First-principles data

With HSE06, we obtain for cesium cadmium phosphide (Cs₄CdP₂) (R3̄m, No. 166) a calculated energy band gap of 1.39 eV.
With r²SCAN, we obtain for intermetallic Li₂Rh₅Zn₂Ga (R3̄m, No. 166) a calculated energy band gap of 0.00 eV.
With HSE06, we obtain for Ag3F8 (P-1) a calculated energy band gap of 2.10 eV.
Calculations on CrHfF6 (I4/mmm) with r²SCAN+U+rVV10 yield a calculated energy band gap of 1.75 eV.
Calculations on manganese vanadium oxide (MnV₂O₅) (C2/c, No. 15) with r²SCAN+U yield a calculated energy band gap of 1.13 eV.
With HSE06, we obtain for thallium strontium tantalum oxide (TlSrTaO₄) (Cmcm, No. 63) a calculated energy band gap of 3.59 eV.
With HSE06, we obtain for Zn₃SeO₆ (R3, No. 146) a calculated energy band gap of 2.80 eV.
With r²SCAN, we obtain for zirconium titanium nickel silicide (ZrTiNi₂Si₂) (Pmn2₁, No. 31) a calculated energy band gap of 0.00 eV.
Calculations on WF3 (Fd-3m) with r²SCAN+U yield a calculated energy band gap of 3.68 eV.
With r²SCAN+rVV10, we obtain for lithium chromium iodide (Li₅CrI₈) (Cmmm, No. 65) a calculated energy band gap of 1.57 eV.
Calculations on Rb₃CrO(CO₃)₂ (Cmmm, No. 65) with r²SCAN+U yield a calculated energy band gap of 2.15 eV.
Calculations on CsSrBr3 (I4/mcm) with HSE06 yield a calculated energy band gap of 5.72 eV.
With HSE06, we obtain for AuTeI (P2₁/c, No. 14) a calculated energy band gap of 1.42 eV. In experiments on AuTeI (P21/c), the optical gap is 0.9 eV (approximate value, spectral reflectance).
With r²SCAN, we obtain for K4ZnTlP3 (P-6) a calculated energy band gap of 0.72 eV.
Calculations on mercury platinum fluoride (HgPtF₆) (R3̄, No. 148) with r²SCAN yield a calculated energy band gap of 1.74 eV.
With r²SCAN, we obtain for scandium titanium oxide (Sc₂TiO₅) (Cmcm, No. 63) a calculated energy band gap of 3.62 eV.